First-principles data

orthorhombic CaO3V (Pnma) was studied in DFT-r2SCAN, where its largest atomic magnetic moment equals 0.81 μB and its magnetisation μ0M equals 0.22 T.
Within DFT (LDA), Bi8Ge7HgSe20 (P3m1) is found to have a crystallographic density Dx of 7.47 g/cm^3 and a decomposition energy (negative if stable) of 14 meV atom⁻¹.